DFT results

At the DFT-LDA level, polar orthorhombic (Pca21) HfO$_{2}$ with Ba on 6.25% of the cation sites and compensating vacancies on 3.12% of the O sites (in-plane lattice fixed to the polar phase's (111) plane at +2% biaxial strain, most stable orientation of this phase, one Hf$_{30}$Ba$_{2}$O$_{62}$ special quasirandom structure) (remark: not checked against measurements) shows an energy difference from the polar Pca2_1 film, E − E$_{film}$(Pca2_1) of 0.0 meV per formula unit.
According to r²SCAN, P21/c HfO$_{2}$ with 3.12% of the cations replaced by Be, charge-balanced by O vacancies at 1.56% site concentration (in-plane lattice fixed to the polar phase's (001) plane at +2% biaxial strain, most stable orientation of this phase, one Hf$_{31}$BeO$_{63}$ special quasirandom structure) (remark: not checked against measurements) has an energy difference from the polar Pca2_1 film, E − E$_{film}$(Pca2_1) of -95.5 meV per formula unit.